Computed values

| Crystal | Space group | Case | Theory | Remark | Result |
|---|---|---|---|---|---|
| the reaction SiHN(CH3)2* → SiN(CH3)2* + H* on Si-terminated TiSi(210) (axes b < c < a) | - | - | optB88-vdW//rev-vdW-DF2 | the same calculation in rev-vdW-DF2 missed its lab check | intrinsic activation energy of the surface step, from the adsorbed reactant 0.56 eV |
| methylated amorphous SiO2 (a model of SiOCH), with 2.8 Si-CH3 and 1.4 OH per nm² | - | bis(ethylcyclopentadienyl)ruthenium adsorbed on a full inhibitor layer of pivalic acid (bound by tBuCOOH + OH* → C5H9O2* + H2O; 0.7 per nm²), 1.45 nm² cell, gas at 10 Pa | transition-state theory on rev-vdW-DF2//r2SCAN+rVV10 | not checked against measurements; one patch of a glass that a learned potential made; the slab may have a lower form; with estimated vibrations | log10 of the equilibrium fractional coverage of the molecular (non-dissociated) precursor state at 250 °C, ignoring its reactions -8.6 |
| Ne + S system (two neutral atoms in free space) | - | head-on impact, CM-frame energies, lowest electronic state obtained | scalar-relativistic MP2 | not checked against measurements | minimum interatomic separation R_min in a collision at 1000 eV 0.3581 Å; minimum interatomic separation R_min in a collision at 3000 eV 0.2201 Å |
| RuCp2 adsorbed on Si0.5Ge0.5(100), with OH on each dimer's Si and H on its Ge, on alternate sides of the row | - | molecular adsorption, coverage 0.82 nm⁻² | RPBE-D3//r2SCAN+rVV10 | not checked against measurements; one random arrangement of the alloy | adsorption energy (negative if bound) -0.77 eV |
| gas-phase ion-pair formation e⁻ + GeHEt → GeEt⁺ + H⁻ + e⁻ | - | - | ωB97M-V//ωB97X-D3(BJ) | not checked against measurements | thermochemical threshold at 0 K 8.88 eV |
| titanium trialuminide | I4/mmm | Al_Ti–V_Ti defect complex, D0_22 structure | RPBE + transition-state theory with r2SCAN vibrations | the same calculation in r2SCAN missed its lab check on diffusion in compounds | log₁₀(D_d / cm² s⁻¹) of the defect itself at 300 °C, perpendicular to the c axis -27.2 |
| amorphous Si3N4 with surface densities of 4.3 NH2 and 4.3 NH per nm² | - | inhibitor layer of benzenethiol (bound by PhSH + NH2* → C6H5S* + NH3), 1.16 nm² surface unit cell | HSE06-D3(BJ)//r2SCAN+rVV10 | r2SCAN+rVV10 missed its lab check on layers' densities and losses; one patch of a glass that a learned potential made; the slab has a lower form; this layer may not form | differential reaction energy per molecule between coverages of 0 and 0.9 nm⁻² -0.69 eV; differential reaction energy per molecule between coverages of 0.9 and 1.7 nm⁻² -0.57 eV; differential reaction energy per molecule between coverages of 1.7 and 2.6 nm⁻² -0.50 eV; differential reaction energy per molecule between coverages of 2.6 and 3.4 nm⁻² -0.12 eV; differential reaction energy per molecule between coverages of 3.4 and 4.3 nm⁻² 0.77 eV |
| c-silicon | - | Tc in an interstitial position (Tc_i), charge state -1, S = 1, approximately T_d symmetry | DD-PBE0 on HSE06 geometries | sensitive to the k-mesh | total spin population on the Si atoms 1.27 electrons; total spin population on the Tc atoms 0.72 electrons |
| the aqueous oxidation of the Ge-Ge bond of Ge(GeH3)(OH)2-GeH3 (a cluster model of germanium) by peracetic acid with HF | - | 3 further explicit waters, etchant at 1 mol/L, its parts already together, multistep oxidation | ωB97M-V/SMD//B3LYP-D4 | this method missed its lab check; B3LYP-D4 and ωB97M-V disagree, so the saddle may be misplaced; probably too high, as this functional overestimates saddles with a long O-O bond; ωB97M-V's barriers for Ge and SiGe are far above those from measured etch rates | gas-phase electronic contribution to ΔG‡ at 25 °C 6.6 kJ mol⁻¹; continuum solvation correction ΔΔG_solv to the free-energy barrier at 25 °C 30.2 kJ mol⁻¹; ΔZPE‡ at 25 °C 2.7 kJ mol⁻¹; thermal enthalpy term in the activation free energy at 25 °C 0.5 kJ mol⁻¹; −TΔS contribution to ΔG‡ at 25 °C 55.2 kJ mol⁻¹ |
| LaF3(0001) | - | ligand transfer F* + SiCl4 → Cl* + SiFCl3, which hands Cl to a top La atom (originally bonded to 9 F; already with 1 Cl in place of as many F), surface unit cell of 1.33 nm² | r2SCAN+rVV10 | not checked against measurements; other bonds change too | E_rxn, isolated reactants to isolated products -0.60 eV; reaction energy from the separated reactants to the adsorbed products, before desorption -1.26 eV; desorption energy of the gaseous reaction product 0.65 eV |
| (11-22)[1-100] symmetric tilt grain boundary of hcp Ru | - | - | r2SCAN + Landauer transport | this method missed its lab check | specific resistance (resistance × area) 0.392 fΩ m²; mean electron reflectance 39.7 %; area-normalized Landauer conductance 1.013 ×10¹⁵ S/m² |
| β-Ga2O3 (C2/m) with 8.33% Nb occupancy of the Ga sublattice (N_Nb = 3.2×10²¹ cm⁻³) | - | periodic neutral impurity centers of C_1h symmetry, 6 O in the first coordination shell, pristine r2SCAN lattice vectors, non-SOC calculation | TASK on r2SCAN geometries | not checked against measurements; dopant states pin the Fermi level, so the carrier count is an estimate | ε_F − ε_c for rigid undoped-host bands at matched electron concentration 0.245 eV; density of states at the Fermi energy for a rigid-band model of the pristine host with equal electron density 6.1e+20 per eV per cm³ |
| one Cu atom on free-standing monolayer 1H-MoS2 with one S vacancy in the upper face, at 6% biaxial tension | - | - | RPBE on r2SCAN+rVV10 geometries | not checked against measurements; from below, a trap on the path costs more to leave | permeation barrier through the sheet from the upper side, relative to the adsorption site where the atom lands 1.89 eV; permeation barrier through the sheet from the lower side, relative to the adsorption site where the atom lands 0.91 eV |
| the aqueous cleavage of the Si-O bond of SiF3-OSi(CH3)3 (a cluster model of a silylated oxide or low-k film) by H3PO4 | - | 3 further explicit waters, etchant at 1 mol/L, associative path | ωB97M-V/C-PCM//B3LYP-D4 | this method missed its lab check; the change with temperature is unreliable | log10 of the Eyring rate constant per bond (s⁻¹) at 80 °C and 1 M etchant 1.9; log10 of the Eyring rate constant per bond (s⁻¹) at 160 °C and 1 M etchant 1.8 |
| tantalum atom replacing tungsten in a free-standing 2H-WS2 monolayer | - | - | DFT-HSE06 | not checked against measurements | formation energy of the neutral defect, referenced to bcc Ta and bcc W -0.50 eV |
| free-standing Hf0.5Zr0.5O2 slab (parent phase: tetragonal P42/nmc, orientation: (110), cation layers: 6) | - | orientation given in the axes of a 3.6 × 3.6 × 5.2 Å cell, Hf planes alternating with Zr planes, 2 HF per surface, in-plane cell area 26 Å² | PBEsol on r2SCAN+rVV10 geometries | not checked against measurements | energy of the parent bulk crystal relative to the bulk monoclinic (P21/c) phase 106.6 meV per cation |